Calculated properties

formula	symmetry	case	theory	remark	result
PtCu2	P21/m	(010) surface, 5.4 Å film	r²SCAN	-	average nearest-neighbour interatomic distance 2.501 Å; z<sub>max</sub> − z<sub>min</sub> of the slab's atomic positions 3.944 Å; closest atom–atom distance 2.481 Å
BaNi2As2	C2/m	(001) surface, 11.9 Å film	PBEsol	-	density of states within about 0.2 eV of the Fermi energy 0.684 states/eV per atom
D022 TiAl<sub>3</sub>	-	(100) surface plane, 3.8 Å film	PBEsol	-	E<sub>surf</sub> 1.93 J m-2
SnSSe	P3m1, No. 156	Va<sub>Se</sub>[0] (site 2 of 3), 36-atom cell, from the pure elements	PET-OMAD-S+D3(BJ) (machine-learned potential)	-	defect formation energy 1.55 eV
Cd<sub>2</sub>MgS<sub>3</sub>	P3m1, No. 156	(11-20) surface plane, 8.2 Å film	HSE06@PBE	-	E<sub>vac</sub> − E<sub>CBM</sub> 3.75 eV
Li<sub>4</sub>ZrO<sub>4</sub>	Cmcm, No. 63	N<sub>O</sub> (site 1 of 2), 12.5% N	PBEsol	-	a-axis lattice constant 8.279 Å; unit-cell edge length b 7.413 Å; cell length c 6.336 Å; average distance from the impurity site to the 5 nearest atoms 2.097 Å; atomic volume change ΔΩ/Ω<sub>0</sub> 2.026 %
Hf<sub>2</sub>CN	P4/mmm, No. 123	-	PBE	-	V/N 12.2 Å3/atom
δ′-NbN	P6<sub>3</sub>/mmc, No. 194	(10-10) surface plane, 5.1 Å film	PBE	doubtful: it includes the strain energy of another functional's geometry	E<sub>surf</sub> 2.10 J m-2
AlB2-type CaGa<sub>2</sub>	P6/mmm, No. 191	(11-20) surface plane, 8.6 Å film	PBE	-	vacuum work function 3.91 eV
In<sub>4</sub>CN<sub>3</sub>	Pm-3m, No. 221	O<sub>C</sub>, 1 in 4	MACE-MPA-0 (machine-learned potential)	-	ΔE<sub>sub</sub> -6.11 eV
ordered In<sub>0.25</sub>Ga<sub>0.75</sub>As	P-43m, No. 215	-	PET-OMat-S (machine-learned potential)	-	V/N 25.3 Å3/atom
ZrNiSi<sub>2</sub>	Pmn2<sub>1</sub>, No. 31	(100) surface plane, 7.7 Å film	LDA	-	vacuum work function 4.28 eV